DFT results

the gas-phase dissociation SeF6⁺ (in loosely held pieces) → SeF5⁺ + F by ωB97M-V//ωB97X-D3(BJ) (remark: not checked against measurements) → dissociation energy D_0 0.17 eV
the gas-phase dissociation Ge2H4⁺ → GeH2⁺ (as loosely held pieces) + GeH2, parent molecule: digermene by ωB97M-V//ωB97X-D3(BJ) (remark: not checked against measurements; unsure, as CCSD(T) disagrees) → dissociation energy D_0 2.53 eV
gas-phase dissociation BF3(py)⁻ → BF2(py)⁻ + F, py: pyridine by ωB97M-V//ωB97X-D3(BJ) (remark: not checked against measurements) → dissociation energy D_0 6.24 eV
gas-phase dissociation Rh(hfac)(C2H4)2⁺ → Rh(C2H4)2⁺ + hfac, hfac: hexafluoroacetylacetonato by ωB97M-V//ωB97X-D3(BJ) (remark: not checked against measurements; a ground state's spin is unsure) → dissociation energy D_0 3.17 eV
removal of a neutral NH3 fragment from W(CO)3(NH3)⁺ in vacuum to leave W(CO)3⁺ by ωB97M-V//ωB97X-D3(BJ) (remark: not checked against measurements; far from the other functionals) → dissociation energy D_0 2.42 eV
gas-phase process BCl(OH)⁻ → BCl⁻ + OH (parent anion made up of loosely bound fragments) by ωB97M-V//ωB97X-D3(BJ) (remark: not checked against measurements) → dissociation energy D_0 6.73 eV
gas-phase dissociation PtMe3(OH)⁺ (rearranged) → PtMe3⁺ + OH by ωB97M-V//ωB97X-D3(BJ) (remark: not checked against measurements) → dissociation energy D_0 1.91 eV
gas-phase dissociation HfCl3(OiPr)⁺ → HfCl2(OiPr)⁺ + Cl by ωB97M-V//ωB97X-D3(BJ) (remark: not checked against measurements) → dissociation energy D_0 2.17 eV
gas-phase dissociation TiCp2Me⁺ → TiCpMe⁺ + Cp by ωB97M-V//ωB97X-D3(BJ) (remark: not checked against measurements) → dissociation energy D_0 3.74 eV
the gas-phase dissociation AsClBr⁺ → AsCl + Br⁺ by ωB97M-V//ωB97X-D3(BJ) (remark: not checked against measurements) → dissociation energy D_0 5.75 eV
the gas-phase dissociation InMe3(PMe3)⁻ (in loosely held pieces) → InMe2(PMe3) + CH3⁻ by ωB97M-V//ωB97X-D3(BJ) (remark: not checked against measurements; the ion is at best metastable; a dipole-bound anion wouldn't show in this basis) → dissociation energy D_0 2.53 eV
gas-phase dissociation GaMe(NH2)2⁻ → Ga(NH2)2 + CH3⁻ by ωB97M-V//ωB97X-D3(BJ) (remark: not checked against measurements; the ion is at best metastable) → dissociation energy D_0 2.94 eV
gas-phase reaction SiF3Br⁻ → SiF2Br + F⁻ by ωB97M-V//ωB97X-D3(BJ) (remark: not checked against measurements) → dissociation energy D_0 3.87 eV
SnCl3(NC4H8)⁻(g) → SnCl2(NC4H8)⁻(g) + Cl(g), ligand: pyrrolidino by ωB97M-V//ωB97X-D3(BJ) (remark: not checked against measurements) → dissociation energy D_0 2.16 eV
gas-phase dissociation GeMe3(OSiMe3)⁺ → GeMe3 + OSiMe3⁺ (rearranged) by ωB97M-V//ωB97X-D3(BJ) (remark: not checked against measurements) → dissociation energy D_0 1.93 eV
dissociation of gas-phase SeBr⁺ into Se⁺ and Br by ωB97M-V//ωB97X-D3(BJ) (remark: not checked against measurements) → dissociation energy D_0 2.81 eV
B⁻ + Br dissociation channel of gas-phase BBr⁻ by ωB97M-V//ωB97X-D3(BJ) (remark: not checked against measurements) → dissociation energy D_0 4.19 eV
gas-phase dissociation SeEtF⁺ → SeF⁺ + C2H5 by ωB97M-V//ωB97X-D3(BJ) (remark: not checked against measurements) → dissociation energy D_0 3.65 eV
gas-phase dissociation GaH(NMe2)2⁻ → Ga(NMe2)2 + H⁻ by ωB97M-V//ωB97X-D3(BJ) (remark: not checked against measurements; the ion is at best metastable) → dissociation energy D_0 2.70 eV
RhO⁺ → O⁺ + Rh (gas phase) by ωB97M-V//ωB97X-D3(BJ) (remark: not checked against measurements; a ground state's spin is unsure; an atom's spin-orbit lowering may be too small) → dissociation energy D_0 9.23 eV
the gas-phase dissociation InMe(NH3)⁺ → InMe⁺ + NH3 by ωB97M-V//ωB97X-D3(BJ) (remark: not checked against measurements) → dissociation energy D_0 1.14 eV
gas-phase dissociation (CF3)2C=CH2⁻ → (CF3)2CCH + H⁻, parent molecule: hexafluoroisobutene by ωB97M-V//ωB97X-D3(BJ) (remark: not checked against measurements) → dissociation energy D_0 4.53 eV
gas-phase dissociation CF3COMe⁺ → CF3⁺ + CH3CO, parent molecule: 1,1,1-trifluoroacetone by ωB97M-V//ωB97X-D3(BJ) (remark: not checked against measurements) → dissociation energy D_0 2.12 eV
removal of a neutral NH2 fragment from SnH(NH2)3⁺ in vacuum to leave SnH(NH2)2⁺ by ωB97M-V//ωB97X-D3(BJ) (remark: not checked against measurements) → dissociation energy D_0 1.32 eV
gas-phase dissociation W(OMe)4⁻ → W(OMe)3⁻ + OCH3 by ωB97M-V//ωB97X-D3(BJ) (remark: not checked against measurements) → dissociation energy D_0 4.18 eV
RhCl2Br⁻(g) → RhCl2⁻(g) + Br(g) by ωB97M-V//ωB97X-D3(BJ) (remark: not checked against measurements; a ground state's spin is unsure) → dissociation energy D_0 2.26 eV
gas-phase dissociation HCOCl⁻ (in loosely held pieces) → ClCO⁻ (as loosely held pieces) + H by ωB97M-V//ωB97X-D3(BJ) (remark: not checked against measurements) → dissociation energy D_0 1.08 eV
gas-phase dissociation ZnEt(NEtMe)⁻ → ZnEt + NEtMe⁻ by ωB97M-V//ωB97X-D3(BJ) (remark: not checked against measurements; the ion is at best metastable) → dissociation energy D_0 2.02 eV
gas-phase dissociation SnMe2(NMe2)⁻ → SnMe2 + NMe2⁻ by ωB97M-V//ωB97X-D3(BJ) (remark: not checked against measurements) → dissociation energy D_0 2.79 eV
the gas-phase dissociation ZrCp(OH)⁺ → Zr(OH)⁺ + Cp by ωB97M-V//ωB97X-D3(BJ) (remark: not checked against measurements) → dissociation energy D_0 5.05 eV
gas-phase reaction Si(CF3)Cl⁻ → Si(CF3) + Cl⁻ by ωB97M-V//ωB97X-D3(BJ) (remark: not checked against measurements) → dissociation energy D_0 2.65 eV
the gas-phase dissociation PMe2(iPr)⁺ → PMe2⁺ + iPr by ωB97M-V//ωB97X-D3(BJ) (remark: not checked against measurements) → dissociation energy D_0 3.05 eV